* orthorhombic Mg₂PtIrO₈ [Cmmm, orthorhombic]: r2SCAN mean Bader effective charge QB of Mg 1.77 e, mean Bader effective charge QB of Pt 1.92 e, mean Bader effective charge QB of Ir 2.36 e, mean Bader effective charge QB of O -0.98 e
* monoclinic Na₂LiScF₆ [P2₁/c, monoclinic]: r2SCAN mean atomic volume 12 A^3/atom
* cubic SrScAl₄ [F-43m, cubic]: r2SCAN colour parameter L* 83, colour parameter a* -2, CIELAB b* 3, C* value in CIELAB color space 3
* monoclinic Sb₂P₄O₁₃ [C2/c, monoclinic]: r2SCAN+rVV10 density-of-states mass md* for holes 6.7 m_e, 300 K effective density of valence-band states NV 4.3e+20 cm^-3, ΔE(VB1–VB2) 0.00 eV
* trigonal Ti₆Ta₂Mo [P-3, trigonal]: r2SCAN wavelength of the reflectance dip 400 nm, R at the reflectance dip 53 %
* rhombohedral Tl₂NiMn₂O₆ [R-3, rhombohedral]: r2SCAN+U+rVV10 E above hull 8 meV/atom, crystallographic density Dx 6.96 g/cm³, formation energy per atom including spin-orbit coupling -1.433 eV atom⁻¹
* cubic ScWMn₄ [F-43m, cubic]: r2SCAN largest local spin moment inside an integration sphere 3.05 μB, total energy of the lowest non-AM ordering minus that of the lowest AM ordering -26 meV per magnetic atom
* PbInNpCl6 [P-31c]: r2SCAN+U enthalpy of formation -1.7 eV atom⁻¹